Simulation summary

| Crystal | Space group | System | Method | Remark | Result |
|---|---|---|---|---|---|
| Hf3N4 | C2/m | interstitial Hf | r2SCAN with HSE06 band edges | further charges may be stable | unpaired electrons (charge +4) 0.00; unpaired electrons (charge +3) 1; unpaired electrons (charge +2) 0.00 |
| BaMgO2 | Cmcm | Mg(Ba) defect | r2SCAN with HSE06 band edges | - | unpaired electrons (charge +1) 1; unpaired electrons (charge 0) 0.00 |
| wurtzite CdTe | P63mc | interstitial Te | r2SCAN+rVV10 with HSE06 band edges | - | unpaired electrons (charge +1) 1; unpaired electrons (charge 0) 0.00 |
| cotunnite-type calcium hydride | - | Cu(i) defect | r2SCAN with HSE06 band edges | - | unpaired electrons (charge +3) 0.00; unpaired electrons (charge +2) 1; unpaired electrons (charge +1) 0.00; unpaired electrons (charge -1) 0.00 |
| Mg3WO6 | R-3 | Mg(i) defect | r2SCAN with HSE06 band edges | further charges may be stable | unpaired electrons (charge +2) 0.00; unpaired electrons (charge +1) 1; unpaired electrons (charge 0) 2 |
| trirutile zinc antimonate | - | Li(Zn) defect | r2SCAN with HSE06 band edges | further charges may be stable | unpaired electrons (charge 0) 1; unpaired electrons (charge -1) 0.00 |
| SiSe2 (silicon diselenide) | P21/c | N(Se) defect, crystallographic site 4e, x/a = 0.42, y/b = 0.17, z/c = 0.4 | r2SCAN+rVV10 with HSE06 band edges | further charges may be stable | unpaired electrons (charge 0) 1; unpaired electrons (charge -1) 0.00 |
| ordered Mg0.5Zn0.5O | P3m1 | O(i) defect | r2SCAN with HSE06 band edges | further charges may be stable | unpaired electrons (charge +1) 1; unpaired electrons (charge 0) 0.00; unpaired electrons (charge -2) 0.00 |
| BaAl2Ge2O8 feldspar | - | Si(Al) defect, crystallographic site 8f, atomic coordinates (0.08, 0.13, 0.53) | r2SCAN with HSE06 band edges | - | unpaired electrons (charge +1) 0.00; unpaired electrons (charge 0) 1; unpaired electrons (charge -1) 0.00 |
| Mg2CdSe3 | Cc | Co on Mg's site, site 4a at 0 0.08 0 | r2SCAN+rVV10 with HSE06 band edges | - | unpaired electrons (charge +1) 4; unpaired electrons (charge 0) 3; unpaired electrons (charge -1) 2 |
| Mg2HfO4 | C2/m | Al(Mg) defect | r2SCAN with HSE06 band edges | further charges may be stable | unpaired electrons (charge +1) 0.00; unpaired electrons (charge 0) 1 |
| orthorhombic strontium zirconate | Pnma | Li(Sr) defect | r2SCAN with HSE06 band edges | - | unpaired electrons (charge +1) 0.00; unpaired electrons (charge 0) 1; unpaired electrons (charge -1) 0.00 |
| RbBSe3 | P21/c | As on Se's site, site 4e at 0.44 0.68 0.68 | r2SCAN+rVV10 with HSE06 band edges | - | unpaired electrons (charge +1) 0.00; unpaired electrons (charge 0) 1; unpaired electrons (charge -1) 0.00 |
| Be2Si2AsP3 | C2 | Nb on Si's site | r2SCAN with HSE06 band edges | - | unpaired electrons (charge +1) 0.00; unpaired electrons (charge 0) 1; unpaired electrons (charge -1) 2 |
| K3BAs2 | C2/c | As(i) defect | r2SCAN+rVV10 with HSE06 band edges | further charges may be stable | unpaired electrons (charge 0) 1; unpaired electrons (charge -1) 0.00 |
| Sr2(CN2)Cl2 | C2/m | Vac(N) defect | r2SCAN with HSE06 band edges | - | unpaired electrons (charge +1) 0.00; unpaired electrons (charge 0) 1; unpaired electrons (charge -1) 2; unpaired electrons (charge -2) 1 |